DFT results

monoclinic Ag2CO3 | HSE06 | computed minimum direct energy gap: 2.64 eV
Ca3Ag2Sn3 [Cmcm], (041) surface | r2SCAN | WF: 3.0 eV
inverse perovskite La3NSn | r2SCAN | width of the hyperbolic energy window: 0.00 eV | chroma: 3 | L*: 72 | color coordinate a*: -3 | colour coordinate b*: 1 | minimum plasma frequency over polarization directions: 4.13 eV
antiperovskite NNd3Pb(110) [No. 221] | r2SCAN | WF: 2.5 eV
HgCd4Te5 [I-4], (132) surface | r2SCAN+rVV10 | surface energy per unit area: 0.3 J/m2
BaMg2F6 [Pnma] | r2SCAN | total magnetic moment per atom: 0.0 μB/atom
CaCr2O4 [Pnma], (001) surface | r2SCAN | surface energy per unit area: 1.8 J/m2
Co8Mn [No. 139] | r2SCAN | bulk modulus: 195 GPa
BeO2Zn [No. 122], temperature: 300, bands: hse06, carriers: electrons, doping: 18 | AMSET without the carriers' screening of phonons (r2SCAN's bands fitted to HSE06's, without spin-orbit coupling) | μe (AMSET, 300 K): 171 cm²/Vs | electron drift mobility along the second-best axis at T = 300 K from AMSET: 170 cm²/Vs | POP share of the total electron scattering rate at 300 K (pure crystal): 87 % | inverse electron lifetime due to polar phonons in the impurity-free crystal at 300 K: 22.5 per ps | AMSET-calculated drift mobility μn at an electron density of 10¹⁸ cm⁻³ and 300 K: 105 cm²/Vs | AMSET-calculated conductivity σ at ne = 10¹⁸ cm⁻³ and 300 K: 17 S/cm
O12Te3W [No. 2], temperature: 300 | HSE06 | largest eigenvalue of the κl tensor at 300 K (HSE06 + BTE): 34.87 W/(m·K) | mean phonon thermal conductivity κph at 300 K for isotopically pure material (Boltzmann transport, HSE06): 30.53 W/(m·K) | fraction of the scattering of heat-carrying phonons arising from four-phonon (4ph) processes in an HSE06 Boltzmann transport calculation at 300 K: 3.0 % | thermal-conductivity-weighted median phonon mean free path at 300 K from HSE06 BTE calculations: 57.6 nm | BTE-calculated a-axis lattice thermal conductivity κL at T = 300 K at the HSE06 level: 28.81 W/(m·K) | κph,b (300 K, HSE06 BTE): 33.48 W/(m·K)
Zn2SiO4-III [Pnma] | HSE06 | computed minimum direct energy gap: 4.66 eV | density ρ: 4.20 g/cm3 | energy relative to competing phases: 13 meV atom⁻¹ [lab value: Zn2SiO4 (willemite, R-3): band gap = 5.4 eV, density = 4 g/cm³]
Sr2As2O7 [C2/m], (021) surface | r2SCAN | surface energy per unit area: 0.7 J/m2
Y3PdO [Pnma] | r2SCAN | bulk modulus: 92 GPa
Cd4Te3Se [Pmm2] | AMSET without the carriers' screening of phonons (r2SCAN's bands fitted to HSE06's, with spin-orbit coupling) | POP share of the total electron scattering rate at 300 K (pure crystal): 97 % | n-type power factor anisotropy at 300 K (AMSET, best-axis peak over worst-axis value at the same doping): 1.0 | AMSET power factor at 300 K and optimal electron doping along the most favourable axis: 3.0 μW/(cm K²) | electron conductivity σn at 300 K (10¹⁹ electrons/cm³, AMSET): 455 S/cm | AMSET carrier mobility at an n-type doping level of 10¹⁹ cm⁻³ and T = 300 K: 284 cm²/Vs
Br2PdTe(111) [No. 2] | r2SCAN+rVV10 | surface energy per unit area: 0.3 J/m2
RuMo2Se4 [P-1] | r2SCAN+rVV10 | total magnetic moment per atom: 0.0 μB/atom
Sr4Nb2O9 [P-3c1], (0001) surface | r2SCAN | surface energy per unit area: 0.6 J/m2
Cd2CuGaS2Se2 [No. 8] | HSE06 | computed minimum direct energy gap: 1.09 eV
Li3Sc5S8 [R-3m] | anisotropic Eliashberg theory in r2SCAN | anisotropic Migdal–Eliashberg critical temperature Tc calculated with r²SCAN: 0.0 K
CaHf5O11 [No. 63] | r2SCAN | mean atomic volume: 14 Å3/atom
hexagonal Ge5Y3 [No. 190] | anisotropic Eliashberg theory in r2SCAN | anisotropic Migdal–Eliashberg critical temperature Tc calculated with r²SCAN: 0.0 K
NiAs-type BaO | HSE06 | computed minimum direct energy gap: 3.84 eV [lab value: BaO (NaCl type, Fm-3m): smallest direct gap = 3.98 eV (single crystal, 2 K, direct gap at X point)]
Ge5Y2 [No. 59] | r2SCAN | total magnetic moment per atom: 0.0 μB/atom
Fe4O9Ti2 [No. 1] | r2SCAN+U with the gap of HSE06, with independent particles | optical constant k of the film at 248 nm: 1.00 | film refractive index at 248 nm: 2.56